Compound, Space group, Functional, Result
FeAl2, Pnma, r2SCAN, magnetic moment per atom 0.00 Bohr magnetons per atom
rhombohedral SbSe2, R-3m, r2SCAN+rVV10, interband part of Im ε(ω) at a photon energy of 0.5 eV 2.1; interband part of Im ε(ω) at a photon energy of 0.75 eV 0.01; interband part of Im ε(ω) at a photon energy of 1 eV 0.50; interband part of Im ε(ω) at a photon energy of 1.25 eV 4.0; interband part of Im ε(ω) at a photon energy of 1.5 eV 6.4; interband part of Im ε(ω) at a photon energy of 2 eV 5.3